First-principles data

With DFT (LDA), we obtain for a (110) superlattice of perovskite SrTiO3 and CaHfO3 (1 and 1 cation planes in turn, stress-free) (remark: not checked against measurements) an E_form from 0.5 perovskite-type SrTiO3 and 0.5 perovskite-type CaHfO3 of 114.2 meV per formula unit.